clean, atomically flat CsCl-type RuAl(110) surface, p(1×1) cell / r²SCAN (remark: not checked against measurements) / share of reflected electrons that change band 0.29